Calculated properties

F on O's site in amorphous In-Ga oxide (In:Ga = 2:1), at an O site originally bonded to In at 2.16 Å, In at 2.17 Å, In at 2.25 Å, In at 2.30 Å, Fermi level at the conduction band minimum, against ½F2 and ½O2 by r²SCAN (remark: a learned potential made the glass; not checked against measurements; one site in one model; may include the glass's own relaxation) -> formation energy (charge +1) -1.42 eV
GaN in the B4 (wurtzite) structure, (0001)-oriented film, ε = -3% (biaxial), monodomain by r2SCAN+rVV10 (remark: not checked against measurements) -> elastic constant C11 417 GPa, elastic constant C12 184 GPa, elastic constant C13 113 GPa, elastic constant C33 474 GPa, elastic constant C44 90 GPa
a shorted capacitor of polar (Pca21) HfO2 (001) between Si-ended NiSi2(001) electrodes, 8 cation planes thick, fluorite-type NiSi2 strained to fit the film, abrupt single-domain model, polarization counted from cubic fluorite by RPBE on r2SCAN+rVV10 geometries (remark: not checked against measurements; the electrode is strained by up to 6.7%; an electrode reconstructed) -> out-of-plane electric field in the film (negative if it opposes the polarization) -1.2 MV/cm
free-standing (001) slab of polar orthorhombic (Pca21) HfO₂ with 12 cation layers, polar c axis, 1 O²⁻ moved from the negative face to the positive face per 1×2 surface supercell of 52 Å² by LDA on r2SCAN+rVV10 geometries (remark: not checked against measurements; rough, as the bare film leaves this phase) -> energy change from the bare film (per pair of charges put on the faces, negative if favorable) 1.195 eV
rhodium aluminide in Pm3̄m, substrate-free layer, 1.05 nm thick, parallel to the (110) plane, slab of 5 atomic layers, ordered F adlayer (8 atoms/nm²) on the top surface, 300 K, transport along [001] by PBEsol on rescaled r2SCAN geometries (remark: not checked against measurements) -> ballistic conductance per width 8.13 G₀/nm, ballistic conductance per cross-sectional area 0.599 ×10¹⁵ S/m², ratio to the bulk's ballistic conductance per area 1.24, ratio to the bulk's conductivity (at the same constant relaxation time) 0.852, ratio to the clean film's ballistic conductance (along the same crystal direction) 0.890
elemental silicon-I, In–C complex (In_{Si}–Cᵢ), charge -1, Cs symmetry, local vibrational mode: the 2nd highest of 3 by RPBE at r2SCAN's lattice -> harmonic wavenumber (64-site cell, one k-point) 798 cm-1
isolated neutral Cd–Ir atom pair, lowest state identified, atoms colliding head-on, vs. initial relative kinetic energy by scalar-relativistic CCSD(T) (remark: not checked against measurements) -> distance of closest approach (at 300 eV) 0.988 Å
substrate-free ZrO₂ film 8 cation layers thick, cut parallel to the (001) plane of the tetragonal P42/nmc crystal, hkl relative to a 3.6 Å × 3.6 Å × 5.2 Å cell, unpassivated by PBEsol on r2SCAN+rVV10 geometries (remark: not checked against measurements) -> surface energy (mean of both faces) 1.4 J/m², energy relative to the bulk monoclinic (P21/c) phase 351.8 meV per cation, energy of the crystal that it was cut from relative to the bulk monoclinic (P21/c) phase 78.7 meV per cation, magnitude of the difference between its faces' vacuum levels 0.00 eV
a-InGaZnO₄ obtained at a quenching rate of 3 K ps⁻¹, In atom (bonded to 5 O; 3.21 Å from the defect) at interstitial H (charge -1; as H on metal; nearest metals In at 1.9 Å, Zn at 1.9 Å, Zn at 2.5 Å, In at 3.2 Å and In at 3.3 Å) by r²SCAN (remark: such values missed their lab check, which had only other elements; a learned potential made the glass; usually not the lowest form at this charge; includes a lasting rearrangement of the glass) -> quadrupole coupling C_Q of ¹¹⁵In 350 MHz, field-gradient asymmetry η 0.79
gaseous BH(OMe)2⁺, doublet, cation of: dimethoxyborane by ωB97X-D3(BJ) -> lowest Hirshfeld spin population on one methoxo ligand 0.06, highest Hirshfeld spin population on one methoxo ligand 0.90
gaseous WH2, name: tungsten dihydride by ωB97X-D3(BJ) -> harmonic wavenumber (mode 1 of 3 in ascending order) 660 cm-1, harmonic wavenumber (mode 2 of 3 in ascending order) 1934 cm-1, harmonic wavenumber (mode 3 of 3 in ascending order) 1951 cm-1
gas-phase dissociative electron attachment e⁻ + c-C4H7F → C4H6F⁻ (SMILES F[C]1CCC1) + H, parent molecule: fluorocyclobutane by PBE0-D3(BJ)//ωB97X-D3(BJ) (remark: not checked against measurements) -> thermochemical threshold energy at 0 K 3.87 eV
Ir in Fm-3m, Ti-N pair (Ti on Ir's site and interstitial N), 108-site supercell by r²SCAN -> Ti-N distance (in the most stable configuration found) 1.87 Å
one Ru atom on free-standing monolayer 1T-PtSe2 with one Se vacancy in the upper face by RPBE on r2SCAN+rVV10 geometries (remark: not checked against measurements; the top is a crossing of two electronic states) -> barrier to pass through the sheet from where it lands (from above) 2.23 eV
polar orthorhombic (Pca21) ZrO2 with Al on 6.25% of the cation sites and compensating vacancies on 1.56% of the O sites, (001) film at +1% biaxial strain, one quasi-random Zr30Al2O63 cell, single domain, axis 1 the long one and 3 along the polarization as counted from fluorite by LDA (remark: not checked against measurements) -> piezoelectric constant e33 -1.93 C/m², piezoelectric constant e31 -1.21 C/m², piezoelectric constant e32 -2.01 C/m², piezoelectric constant e15 -0.23 C/m², piezoelectric constant e24 1.08 C/m²
first intermediate in the aqueous cleavage of the In-N bond of [In(OH)3-NH2]⁻ (a cluster model of InN in an alkali) by HF2⁻, 3 further explicit waters, etchant at 1 mol/L, a path on which the metal first binds the new group; at this point: with the bond whole and a new group other than water on the metal by ωB97M-V/SMD//B3LYP-D4 (remark: continuum solvation is poor at so high a charge) -> In-N Wiberg bond order (bond to the leaving group) 0.37, intrinsic atomic orbital charge on the central In 1.56 e, intrinsic atomic orbital charge on the leaving N -0.83 e, In-F Wiberg bond order (new bond) 0.33
adsorbed SiH₃ layer on Sc/Si-terminated ScSi(010) (lattice constants c < a < b), surface cell area 1.16 nm² by rev-vdW-DF2 -> work function (6.0 per nm²) 4.63 eV, mean Bader charge per adsorbate (6.0 per nm²) -0.42 e, work function (6.9 per nm²) 5.16 eV, mean Bader charge per adsorbate (6.9 per nm²) -0.49 e, work function (7.7 per nm²) 4.60 eV, mean Bader charge per adsorbate (7.7 per nm²) -0.41 e
thermal ALD of Ru on Ru(0001) from Ru(CH2CHCH2)2(cod), then O3, doses: 10 Pa for 2 s then 100 Pa for 10 s, with 5 s purges, cod: 1,5-cyclooctadiene by a mean-field microkinetic model on optB88-vdW//rev-vdW-DF2 (worse than guessing on published processes) (remark: this model missed its lab check; the model has no sink for the precursor's carbon, so any that stays limits growth; near this end, the cycles swing, perhaps falsely, and their mean is taken) -> lowest temperature of the ALD window (scanned from 50 to 400 °C) 400 °C
GeF₂I + F channel of gas-phase GeF₃I dissociation by r2SCAN-D4//ωB97X-D3(BJ) (remark: not checked against measurements) -> bond dissociation energy at 0 K 4.99 eV
one Xe atom on free-standing pristine graphene by RPBE-D3(0) on r2SCAN+rVV10 geometries (remark: r2SCAN+rVV10 missed its lab check on the few such cases measured; bonds of the sheet break open; partly strain, at r2SCAN+rVV10's lattice constant) -> energy relative to the free gas (at the transition state for passing through) 19.05 eV, barrier to pass through the sheet from its physisorption well 19.20 eV
wurtzite GaN co-doped with Mg (8.33% of cation sites) and Ti (8.33% of cation sites), fully relaxed, one Ga₄₀Mg₄Ti₄N₄₈ SQS, lowest unconstrained polarization switching pathway found for 48 f.u. by PBEsol (remark: not checked against measurements) -> switching barrier 95.7 meV per formula unit
bare TiN(100), inhibitor layer of butyltrihydroxysilane (bound by Si(nBu)(OH)3 → SiC4H11O3* + ½ H2), 1.78 nm² cell by rev-vdW-DF2//r2SCAN+rVV10 (remark: r2SCAN+rVV10 missed its lab check on layers' densities and losses; its electronic state is in doubt) -> saturation coverage (until sites run out or further molecules gain over 1.6 eV less than the first) 5.6 molecules per nm²
the reaction CH3NC(CH3)NCH* → CH3NC(CH3)N* + CH* on Ru/Si-terminated CsCl-type RuSi(110) by rev-vdW-DF2 -> C-N distance in the transition state (breaking bond) 1.92 Å, magnitude of the transition state's imaginary frequency (rigid slab) 481 cm-1, net Bader charge on the adsorbate in the transition state -1.73 e, zero-point correction to the forward barrier -0.06 eV
Os-Al compound OsAl in Pm3̄m, interstitial B diffusion, p(B₂H₆) = p(H₂) = 1 bar, assuming a dilute solution and no compound formation by RPBE + harmonic transition-state theory on rescaled r2SCAN geometries and vibrations (remark: not checked against measurements; beyond the dilute limit, so only a formal value) -> log10 of the permeability in atoms/(m s) (400 °C) 9.0, log10 of the permeability in atoms/(m s) (800 °C) 16.3